Q: What does ωB97M-V//r²SCAN+rVV10 give for the reaction O-H* + HfCp(OMe)3 → O-Hf(C5H5)(OMe)2* + MeOH (HfCp(OMe)3 = (cyclopentadienyl)trimethoxohafnium) at a full inhibitor layer of acetic acid (bound by AcOH + OH* → C2H3O2* + H2O; 6.7 per nm²), less one molecule per cell, on a-HfO2 slab with 6.7 surface OH per nm² (1.19 nm² supercell) (remark: not checked against measurements; a spectator ligand has slipped on or left its metal; an unconfirmed saddle; one patch of a glass that a learned potential made; other bonds change too)?
A: The TS energy relative to separated reactants is -0.49 eV, the activation energy Ea referenced to the adsorbed state is 0.58 eV and the ΔETS, inhibited minus uninhibited surface, each at its best site is 1.57 eV.

Task: estimate the rev-vdW-DF2//r²SCAN+rVV10 result for the reaction [C4H10O3Si]H* + Ru(EtCp)2 → [C4H10O3Si]Ru(EtCp)* + EtCpH (Ru(EtCp)2 = bis(ethylcyclopentadienyl)ruthenium) at a full inhibitor layer of butyltrihydroxysilane (bound by Si(nBu)(OH)3 → SiC4H11O3* + ½ H2; 5.4 per nm²), less one molecule per cell, on bare Cu(111) (1.48 nm² cell) (remark: not checked against measurements; from a constrained structure, not a true saddle; the reference layer relaxed to a lower form).
Answer: TS energy relative to separated reactants 4.33 eV and activation energy Ea referenced to the adsorbed state 4.82 eV

Q: What does rev-vdW-DF2//r²SCAN+rVV10 give for the reaction Mo(CO)6 → Mo(CO)5* + CO* at a full inhibitor layer of 1-octanethiol (bound by OctSH → C8H17S* + ½ H2; 6.1 per nm²) on bare W(110) (1.48 nm² cell) (remark: not checked against measurements; the inhibitors move aside, over an unknown barrier; the top may be a constrained point on the way into the layer)?
A: The TS energy relative to separated reactants is 5.17 eV and the ΔETS, inhibited minus uninhibited surface, each at its best site is 10.01 eV.